{"compound": "MnFe5Al6", "space_group": "Cmmm", "method": "SevenNet-0 (machine-learned potential)", "lowest zone-centre optic mode frequency (negative when imaginary) [1/cm]": 92.33}
{"compound": "(10-10) CaPd2NiGa4 surface", "space_group": "R-3m", "system": "d_slab = 6.0 Å", "method": "r²SCAN", "density of states within about 0.2 eV of the Fermi energy [states/eV per atom]": 0.489}
{"compound": "InAlGa2P3As", "space_group": "Pm", "method": "PBEsol", "bulk modulus K [GPa]": 76}
{"compound": "(11-20) Al4P2AsSb surface", "space_group": "P3m1", "system": "d_slab = 6.0 Å", "method": "HSE06", "surface energy σ [J m⁻²]": 0.71}
{"compound": "Zr2TaRh", "space_group": "P4/mmm", "system": "W substituting for Ta, 1 in 8", "method": "r2SCAN+SOC", "ΔE_sub [eV]": 0.13}
{"compound": "TiRh3", "space_group": "Pm-3m", "method": "SG4", "density of states within about 0.4 eV of the Fermi energy [states/eV per atom]": 0.893}
{"compound": "CaBe2N2", "space_group": "I4/mcm", "system": "(100) surface, 5.5 Å film", "method": "HSE06", "average nearest-neighbor distance ⟨dNN⟩ [Å]": 1.692, "distance between the top and bottom atomic planes of the slab [Å]": 4.205, "shortest interatomic distance [Å]": 1.499}
{"compound": "Ba2NbSnO6", "space_group": "Fm-3m", "method": "PBEsol", "density of states within about 0.4 eV of the Fermi energy [states/eV per atom]": 0.214, "Voigt–Reuss–Hill shear modulus [GPa]": 64.41, "polycrystalline Young's modulus (Hill) [GPa]": 167.2, "largest normal-mode wavenumber at the simulation cell's Brillouin-zone center [1/cm]": 721.4, "ν_VRH": 0.298, "longitudinal wave speed cL in a polycrystal [km/s]": 5.844}
{"compound": "MgY2HfO6", "space_group": "P21/c", "system": "(010) surface, 11.3 Å film", "method": "MACE-MPA-0 (machine-learned potential)", "surface energy σ [J m⁻²]": 1.29}
{"compound": "(110) Rb2RhCo2S4 surface", "space_group": "Fmmm", "system": "d_slab = 7.4 Å", "method": "LDA", "magnetic moment [μB/atom]": 0.44}
{"compound": "CdCl2", "space_group": "R-3m", "method": "rev-vdW-DF2", "remark": "doubtful", "hole effective mass (harmonic mean over directions) [m_0]": 1.282}
{"compound": "Hf2PtS3Se3", "system": "2D slab", "method": "HSE06", "valence band maximum below the vacuum level [eV]": 6.27}